DFT results

Task: estimate the PBE result for PdAu4Cu3Sn4 [C2/m].
Answer: formation energy -0.16 eV per atom

Q: What does optB88-vdW give for GeSn5N8 [Pm]?
A: The formation energy is 0.23 eV per atom.